Calculated properties

Calculations on W3Ta2N5 [Amm2, no. 38] (at 5 GPa) with r2SCAN meta-GGA yield a distance from W to its farthest first-shell neighbor of 2.210 Å and a volume change of -1.272 %.

Calculations on Mo2W2SeTe7 [Cm, no. 8] (biaxially strained by +1% in the (100) plane) with r2SCAN+rVV10 yield a distance from W to its farthest first-shell neighbor of 2.742 Å and a strain component in the direction normal to (100) of -0.509 %.

Calculations on WTa7 [Cmmm, no. 65] (uniaxial [100] strain of -2%) with r2SCAN meta-GGA yield a distance from W to its farthest first-shell neighbor of 2.803 Å and a mean ε_trans of 0.751 %.

Calculations on WCrN2 [Pmm2, no. 25] (biaxially strained by -1.6% in the (001) plane) with r2SCAN meta-GGA yield a distance from W to its farthest first-shell neighbor of 2.120 Å and a strain component in the direction normal to (001) of 1.015 %.

Calculations on CrW3B4 [Imm2, no. 44] with r2SCAN meta-GGA yield a distance from W to its farthest first-shell neighbor of 2.526 Å.

With r2SCAN meta-GGA, we obtain for WMoGe4 [Cmmm, no. 65] (at 8 GPa) a distance from W to its farthest first-shell neighbor of 2.728 Å and a volume change of -3.898 %.

With r2SCAN meta-GGA, we obtain for Ni4Ru2WNbSi10 [C2, no. 5] (at 4.5 GPa) a distance from W to its farthest first-shell neighbor of 2.902 Å and a volume change of -2.326 %.

Calculations on TiWNi2Si2 [P21/m] (at 2.5 GPa) with r2SCAN meta-GGA yield a distance from W to its farthest first-shell neighbor of 3.219 Å and a volume change of -1.096 %.

With HSE06+D3, we obtain for Mo2W2S2Te5Se [Cm, no. 8] (biaxially strained by -1.5% in the (001) plane) a distance from W to its farthest first-shell neighbor of 2.700 Å and a strain component in the direction normal to (001) of 0.961 %.

Calculations on MoWRuO8 [Cm, no. 8] (biaxially strained by +0.75% in the (100) plane) with DFT (PBEsol) yield a distance from W to its farthest first-shell neighbor of 2.076 Å and a strain component in the direction normal to (100) of -0.426 %.

With r2SCAN meta-GGA, we obtain for β-tungsten monoboride (uniaxial [010] strain of -1.6%) a distance from W to its farthest first-shell neighbor of 2.437 Å and a mean ε_trans of 0.518 %.

With r2SCAN meta-GGA, we obtain for Co5RuW2 [Amm2, no. 38] (uniaxial [010] strain of +3%) a distance from W to its farthest first-shell neighbor of 2.651 Å and a mean ε_trans of -0.815 %.